DFT results

Task: estimate the r2SCAN result for orthorhombic DyFe2SiC in Cmcm, No. 63.
Answer: crystal density 7.73 g/cc, energy relative to competing phases -17 meV/atom and DOS at EF 0.35 per eV per atom

Task: estimate the r2SCAN result for rhombohedral TlY3O6 in R-3, No. 148.
Answer: crystal density 6.29 g/cc, energy relative to competing phases 30 meV/atom and energy of cohesion 6.22 eV atom⁻¹

Q: What does r2SCAN give for rhombohedral La2Pd15Ag2 in R-3m, No. 166?
A: The crystal density is 10.53 g/cc, the energy relative to competing phases is 15 meV/atom, the energy of cohesion is 4.33 eV atom⁻¹ and the DOS at EF is 0.99 per eV per atom.

Task: estimate the r2SCAN result for β-gallium oxide.
Answer: crystal density 5.93 g/cc and energy of cohesion 4.93 eV atom⁻¹
In experiments on Ga2O3 (C2/m), the density is 5.88 g/cm³ (β, X-ray density) and the cohesive energy is 4.94 eV per atom (heats of formation).

Task: estimate the r²SCAN+rVV10 result for Y2Ti3O9 in Pna21.
Answer: crystal density 4.74 g/cc, energy relative to competing phases 55 meV/atom and energy of cohesion 7.10 eV atom⁻¹

Q: What does r2SCAN give for tetragonal Pd7ZnP2 in I4/mmm, No. 139?
A: The crystal density is 9.72 g/cc, the energy relative to competing phases is 28 meV/atom, the energy of cohesion is 4.19 eV atom⁻¹ and the DOS at EF is 0.36 per eV per atom.

Task: estimate the r²SCAN+rVV10 result for triclinic InAsSe in P-1, No. 2.
Answer: crystal density 5.42 g/cc, energy relative to competing phases 36 meV/atom and energy of cohesion 3.22 eV atom⁻¹

Q: What does HSE06 give for orthorhombic BaW2O6 in Pmma, No. 51?
A: The crystal density is 8.08 g/cc and the energy relative to competing phases is 104 meV/atom.

Q: What does optB86b-vdW give for trigonal LaMg2Bi2 in P-3m1, No. 164?
A: The crystal density is 6.55 g/cc, the energy relative to competing phases is 32 meV/atom and the DOS at EF is 0.54 per eV per atom.

Q: What does r²SCAN+rVV10 give for hexagonal ordered InTe0.75S0.25 in P63mc, No. 186?
A: The crystal density is 5.45 g/cc, the energy relative to competing phases is 37 meV/atom and the energy of cohesion is 3.12 eV atom⁻¹.

Q: What does r2SCAN give for monoclinic Li2SnSe3 in Cc, No. 9?
A: The crystal density is 3.97 g/cc, the energy relative to competing phases is -17 meV/atom and the energy of cohesion is 3.29 eV atom⁻¹.
Measurements on Li2SnSe3 (monoclinic) find a density of 4.078 g/cm³ (single crystal, calculated from X-ray cell).

Task: estimate the r²SCAN+D4 result for orthorhombic CdGaON in Pca21, No. 29.
Answer: crystal density 6.61 g/cc and energy relative to competing phases 42 meV/atom

Task: estimate the r²SCAN+U result for orthorhombic DyMnO3 (dysprosium manganite) in Pnma, No. 62.
Answer: crystal density 7.79 g/cc and energy relative to competing phases -31 meV/atom

Q: What does r2SCAN give for tetragonal Fe5Co6Al in I4/mmm, No. 139?
A: The crystal density is 8.01 g/cc, the energy relative to competing phases is -3 meV/atom, the energy of cohesion is 4.88 eV atom⁻¹ and the DOS at EF is 0.19 per eV per atom.

Q: What does r2SCAN give for monoclinic Ge3AsP2 in C2/m, No. 12?
A: The crystal density is 4.16 g/cc, the energy relative to competing phases is 1 meV/atom and the energy of cohesion is 3.58 eV atom⁻¹.

Q: What does r2SCAN give for monoclinic RbPd3O6 in C2/m, No. 12?
A: The crystal density is 5.02 g/cc, the energy relative to competing phases is -5 meV/atom and the energy of cohesion is 3.74 eV atom⁻¹.

Task: estimate the r2SCAN result for Hf2AlN MAX phase in P63/mmc, No. 194.
Answer: crystal density 10.59 g/cc, energy relative to competing phases 34 meV/atom and DOS at EF 0.32 per eV per atom

Task: estimate the r2SCAN result for cubic MoZn7 in Fm-3m, No. 225.
Answer: crystal density 8.04 g/cc, energy relative to competing phases 23 meV/atom, energy of cohesion 2.01 eV atom⁻¹ and DOS at EF 0.27 per eV per atom

Task: estimate the r2SCAN result for monoclinic Rh4Sn3As in Pm, No. 6.
Answer: crystal density 9.81 g/cc, energy relative to competing phases 33 meV/atom, energy of cohesion 4.80 eV atom⁻¹ and DOS at EF 0.48 per eV per atom

Q: What does r2SCAN give for orthorhombic Pr3Sn5 in Cmcm, No. 63?
A: The crystal density is 7.42 g/cc, the energy relative to competing phases is 24 meV/atom and the DOS at EF is 0.64 per eV per atom.

Q: What does r2SCAN give for tetragonal Mn2ZnGa in P4/mmm, No. 123?
A: The crystal density is 7.14 g/cc, the energy relative to competing phases is -14 meV/atom, the energy of cohesion is 2.88 eV atom⁻¹ and the DOS at EF is 0.40 per eV per atom.

Q: What does r²SCAN+U give for GdMoO4F in P21/c?
A: The crystal density is 5.51 g/cc and the energy relative to competing phases is -4 meV/atom.

Task: estimate the r2SCAN result for Ca2ZnSi in Amm2.
Answer: crystal density 2.86 g/cc, energy relative to competing phases 51 meV/atom, energy of cohesion 3.01 eV atom⁻¹ and DOS at EF 0.40 per eV per atom

Q: What does r²SCAN+U give for triclinic SnV6O12 in P-1, No. 2?
A: The crystal density is 5.29 g/cc and the energy relative to competing phases is 55 meV/atom.